crystal; space group; case; method; remark; result
monolayer WSe₂; -; one impact of a neutral 5 eV O atom, normal incidence, impact line 0.51 Å from a top Se atom and 1.48 Å from a W atom 1.7 Å below the top, slab at 0 K, at peak force on the projectile; RPBE on r2SCAN geometries; "not checked against measurements; one trajectory, not a mean"; E_pot − E_pot(slab at rest, projectile at ∞) 4.12 eV
wurtzite GaN; P63mc; Nb on Ga's site, charge 0, spin 1, about C3v symmetry, nucleus: Nb with 4 N at 2.06 to 2.16 Å, part of the defect and with the most spin; DD-PBE0 on HSE06 geometries; -; ∫(ρ↑ − ρ↓) dV over the atom's Voronoi cell 1.488 electrons
hydroxylated low-cristobalite SiO₂(101) with 4.9 non-geminal silanols per nm²; -; etch step (*O)3Si(OH) + HF(g) + NH3(g) → (*O)3SiF + H2O(g) + NH3(g) (HF replacing OH, with NH3 as the proton's relay), 1.63 nm^2 surface supercell; r2SCAN+rVV10; not checked against measurements; "net reaction energy including product desorption, relative to the separated reactants -0.34 eV; reaction energy from the separated reactants to the adsorbed products, before desorption -1.40 eV; total desorption energy of both gaseous products 1.06 eV"
gas-phase dissociative ionization e⁻ + P(NH2)(OtBu)2 → P(NH2)(OtBu) + OtBu⁺ (rearranged) + 2 e⁻; -; -; PBE0-D3(BJ)//ωB97X-D3(BJ); not checked against measurements; thermochemical threshold Eth(0 K) 9.57 eV
Al vacancy near the interface of SiO₂ on the polar faces of Al₀.₂₅Ga₀.₇₅N; -; 3.1 Å deep in Al₀.₂₅Ga₀.₇₅N, measured from interface 1 (metal-polar (0001) face of Al₀.₂₅Ga₀.₇₅N against SiO₂), 4 N neighbours; DFT-r2SCAN; "one site in one model; not converged with the cell's size; the same calculation in HSE06 missed its lab check"; defect effective U parameter centered on charge state -1 0.56 eV
outward diffusive transport of nitrogen at the stepped (211)-oriented Rh surface; -; N_sub → N_ads between lowest-energy sites, starting depth ≤ 2.15 Å, weakest-bound of 4 adatoms per cell (5.6 nm⁻²), the rest coadsorbed; RPBE on rescaled rev-vdW-DF2 geometries; not checked against measurements; overall barrier height excluding zero-point energy 0.21 eV
CH₃CH(CH₃)OH* dissociation to CH₃CH(CH₃)O* and H* on C54-phase TiSi₂(131) with mixed Si/Ti termination (indexed with a < b < c); -; -; rev-vdW-DF2; -; "breaking O-H bond distance at the TS 1.31 Å; magnitude of the imaginary vibrational wavenumber at the saddle point, slab kept rigid 1282 1/cm; net Bader charge on the adsorbate in the activated complex -0.39 e; ΔE_ZPE‡ for the forward reaction -0.19 eV"
the aqueous cleavage of the Ge-Si bond of GeH(SiH3)2-SiH3 (a cluster model of SiGe) by F⁻ with NH4⁺; -; 3 further explicit waters, etchant at 1 mol/L, its parts already together, direct path with no adduct; r2SCAN-D4/SMD//B3LYP-D4; "this method missed its lab check; ωB97M-V's barriers for Ge and SiGe are far above those from measured etch rates"; "ΔG‡(25 °C, largest rise from reactants or any earlier minimum) 183.0 kJ mol⁻¹; lg(k/s⁻¹) per bond from Eyring theory at 25 °C and c(preassociated etchant) = 1 mol/L -19.3"